DFT results

compound & case & functional & remark & ⁶⁷Zn NMR quadrupolar coupling parameter C_Q [MHz] \\
\hline
melt-quenched amorphous InGaZnO4 (quench rate 270 K/ps) & Zn atom (bonded to 4 O and 1 H; to 5 O without the defect; 1.70 Å from the defect) at an O vacancy holding two H (charge +2; as one H on metal and a hydroxyl; the missing O was bonded to 2 In and 2 Zn; nearest metals Zn at 1.7 Å, Zn at 1.9 Å, In at 2.9 Å, In at 3.4 Å and Ga at 3.5 Å) & HSE06 on r2SCAN geometries & such values missed their lab check; a learned potential made the glass; includes a lasting rearrangement of the glass & -14.4 \\